Computed values

formula	case	functional	remark	optical effective mass along the c axis (undoped host, rigid bands, same electron concentration) [mₑ]	basal-plane (⊥ c) electron conductivity mass of the pristine host under equivalent rigid-band n-type doping [mₑ]
chlorine-doped γ-InSe, R3m, with Cl substituting for 2% of the Se atoms (3.4×10²⁰ /cm³)	bulk layered crystal, periodic array of neutral dopants, site bound to 3 In within the top half of its layer (z axis), at the pristine r2SCAN+rVV10 lattice, spin-orbit coupling not included	LAK on r2SCAN+rVV10 geometries	the same calculation in HSE06 missed its lab check	0.295	0.337